Computed values

MnAu5 (P-3m1) by r2SCAN → max. atomic moment 4.05 μB, magnetisation μ0M 0.00 T, spin polarization ratio at the Fermi energy (absolute value) 0.00 %, energy change from FM to the most stable non-FM ordering -25 meV per magnetic atom
Mg₂FeRuO₆ (R3) by r2SCAN+U → bulk elastic modulus 181 GPa
Mo2Be17 (P63/mmc) by r2SCAN → mass density 3.54 g/cm³, energy above the lowest-energy combination of other phases 10 meV/atom, energy of cohesion 4.14 eV/atom, DOS at the Fermi level 0.22 per eV per atom
CsRb₂TlAt₄(113) slab (Pmm2) by r2SCAN+rVV10 (remark: perhaps lowered by a distortion) → surface energy σ 0.20 J/m2
Ni3PtSi4 (P21/m) by r2SCAN → volume per atom 12.7 Å^3/atom
ScMn₃Si (P4/nmm) by r2SCAN → enthalpy of formation -0.36 eV/atom
V12Ni3Ga4N4S (R3), (11-23) surface, no spin by r2SCAN → surface energy σ 2.44 J/m2
Zr₂OSe₃ (Ibam) by r2SCAN+rVV10 → mass density 6.41 g/cm³, energy above the lowest-energy combination of other phases 196 meV/atom, energy of cohesion 5.75 eV/atom, DOS at the Fermi level 0.24 per eV per atom
PdCuC (P3) by r2SCAN → mass density 8.42 g/cm³, energy above the lowest-energy combination of other phases 43 meV/atom, energy of cohesion 5.24 eV/atom, DOS at the Fermi level 0.34 per eV per atom
TiVO₄ (P2₁) by r2SCAN+U → enthalpy of formation -2.87 eV/atom
Mn₃Zn₂Ge₅ (Cmcm) by r2SCAN (remark: the magnetic order is undecided) → magnetic moment 0.67 μB/atom
SnGe₅Si (Cc) by r2SCAN → mass density 5.06 g/cm³, energy above the lowest-energy combination of other phases 31 meV/atom, energy of cohesion 3.87 eV/atom